Ag-Ga-Al compound Ag₁₂GaAl₆ (space group R-3, No. 148)
functional: r²SCAN
nearest neighbours (Ag–Al): 2.78 Å
nearest neighbours (Ag–Ga): 2.87 Å

Cs₂CdBrCl₃ (space group Immm, No. 71)
functional: r²SCAN+rVV10
nearest neighbours (Cd–Cl): 2.61 Å
nearest neighbours (Cd–Br): 2.72 Å
nearest neighbours (Cs–Cl): 3.41 Å

Sr2Pd3In5 (space group Cmc21)
functional: r²SCAN
nearest neighbours (Pd–In): 2.74 Å
nearest neighbours (Sr–Pd): 2.95 Å

Pa₂O₂Se (space group P-3m1, No. 164)
functional: r²SCAN
nearest neighbours (Pa–O): 2.32 Å
nearest neighbours (Pa–Se): 2.98 Å

erbium scandium indium telluride Er₂ScIn₃Te₆ (space group C2/m, No. 12)
functional: r²SCAN+rVV10
nearest neighbours (Sc–Te): 2.96 Å
nearest neighbours (Er–Te): 3.04 Å
nearest neighbours (In–Te): 3.34 Å

CaMnP₂O₇ (space group P2₁/c, No. 14)
functional: r²SCAN+U
nearest neighbours (P–O): 1.52 Å
nearest neighbours (Mn–O): 2.16 Å
nearest neighbours (Ca–O): 2.29 Å

lead gallium neptunium chloride PbGaNpCl₆ (space group P-31c, No. 163)
functional: r²SCAN+U
nearest neighbours (Np–Cl): 2.76 Å
nearest neighbours (Pb–Cl): 2.90 Å
nearest neighbours (Ga–Cl): 3.05 Å

Mg-Ti-In compound MgTiIn (space group Pmmn, No. 59)
functional: r²SCAN
nearest neighbours (Ti–Ti): 2.87 Å
nearest neighbours (Ti–In): 2.97 Å
nearest neighbours (Mg–In): 3.01 Å

Fe3Pd4Cu2 (space group C2/m)
functional: r²SCAN
nearest neighbours (Cu–Cu): 2.51 Å
nearest neighbours (Pd–Cu): 2.59 Å
nearest neighbours (Fe–Pd): 2.60 Å

AgSc2InTe4 (space group Cmcm)
functional: r²SCAN+rVV10
nearest neighbours (Ag–Te): 2.73 Å
nearest neighbours (Sc–Te): 2.95 Å
nearest neighbours (In–Te): 3.24 Å

bismuth nickel rhodium oxide Bi₂NiRhO₈ (space group P2/m, No. 10)
functional: r²SCAN+U
nearest neighbours (Rh–O): 1.94 Å
nearest neighbours (Ni–O): 1.98 Å
nearest neighbours (Bi–O): 2.08 Å

Rh-Zn-Ga compound Rh₃Zn₂Ga (space group P-3m1, No. 164)
functional: r²SCAN
nearest neighbours (Rh–Ga): 2.55 Å
nearest neighbours (Rh–Zn): 2.56 Å

RbSbCl₄ (space group P2₁/c, No. 14)
functional: r²SCAN+rVV10
nearest neighbours (Sb–Cl): 2.40 Å
nearest neighbours (Rb–Cl): 3.25 Å

Sc3Ag2Sn4 (space group C2/m)
functional: r²SCAN
nearest neighbours (Ag–Sn): 2.78 Å
nearest neighbours (Sc–Sn): 2.87 Å

lithium beryllium iodide Li₂BeI₄ (space group I-42m, No. 121)
functional: r²SCAN+rVV10
nearest neighbours (Be–I): 2.44 Å
nearest neighbours (Li–I): 2.75 Å

Ag5F (space group Cmmm)
functional: r²SCAN
nearest neighbours (Ag–F): 2.40 Å
nearest neighbours (Ag–Ag): 2.84 Å

rubidium copper cadmium oxide RbCuCdO₂ (space group P2/c, No. 13)
functional: r²SCAN
nearest neighbours (Cu–O): 1.82 Å
nearest neighbours (Cd–O): 2.27 Å
nearest neighbours (Rb–O): 2.94 Å

calcium tin bromide CaSn₂Br₆ (space group C2/m, No. 12)
functional: r²SCAN+rVV10
nearest neighbours (Ca–Br): 2.84 Å
nearest neighbours (Sn–Br): 2.85 Å

chromium iron phosphide CrFeP (space group P2₁/m, No. 11)
functional: r²SCAN
nearest neighbours (Fe–P): 2.20 Å
nearest neighbours (Cr–P): 2.36 Å

Ca2ScPt4Al3 (space group P-4m2)
functional: r²SCAN
nearest neighbours (Pt–Al): 2.50 Å
nearest neighbours (Sc–Pt): 2.64 Å
nearest neighbours (Ca–Al): 3.25 Å

La-Pt-Al compound LaPt₂Al₅ (space group Immm, No. 71)
functional: r²SCAN
nearest neighbours (Pt–Al): 2.38 Å
nearest neighbours (La–Pt): 3.32 Å

GaV₄Te₄Se₄ (space group F-43m, No. 216)
functional: r²SCAN
nearest neighbours (V–Se): 2.45 Å
nearest neighbours (Ga–Te): 2.56 Å

Sc-Cr-Mn compound Sc₃CrMn₈ (space group P1, No. 1)
functional: r²SCAN
nearest neighbours (Mn–Mn): 2.48 Å
nearest neighbours (Sc–Mn): 2.91 Å
nearest neighbours (Cr–Mn): 2.94 Å

copper germanide Cu₃Ge (space group Fm-3m, No. 225)
functional: r²SCAN
nearest neighbours (Cu–Cu): 2.53 Å
nearest neighbours (Cu–Ge): 2.53 Å